Simulation summary

| compound | case | functional | remark | vertical emission energy if radiative (electron capture at charge +2) [eV] | vertical photoionization energy (electron release from charge +1) [eV] |
|---|---|---|---|---|---|
| monoclinic hafnium oxide | point defect Os<sub>Hf</sub>, net spin 2 μB at charge +2 and 3 μB at charge +1 | HISS | a lower electronic state was found; such values missed their lab check | 3.12 | 6.51 |